## SrNiAuGa in R3m
HSE03 results
remark: without LO-TO splitting
ω_max(Γ): 201 cm⁻¹

## NaBeP in P-6m2
PET-OMAD-S (machine-learned potential) results
remark: without LO-TO splitting
ω_max(Γ): 646 cm⁻¹

## MgHfGa₂ in P4/mmm
SOGGA results
remark: without LO-TO splitting
ω_max(Γ): 307 cm⁻¹

## ScCuO₂ in P-42₁m
hybrid DFT (HSE06) results
remark: without LO-TO splitting
ω_max(Γ): 548 cm⁻¹